Calculated properties

At the GGA-PBEsol level, CsNaTa2O6 in Fm-3m (remark: doubtful) shows a harmonic mean of the directional hole effective masses of 1.498 m_e.